Computed values

r²SCAN + harmonic transition-state theory run on near-interface Ge dangling bond with three Ge back-bonds at GeO2/Ge(001), 0.9 Å into the Ge from interface 1, total charge 0, reaction: Ge-F + H2O → Ge-OH + HF (remark: one path at one site in one model; HSE06 and r2SCAN have different tops; only H's modes are counted, with one too many at the saddle; no tunnelling; not checked against measurements) finished: factor by which the forward reaction is faster with hydrogen than with deuterium at 125 °C = 2.5, factor by which the forward reaction is faster with hydrogen than with deuterium at 400 °C = 1.6, reverse H/D kinetic isotope effect at 125 °C = 1.8, reverse H/D kinetic isotope effect at 400 °C = 1.4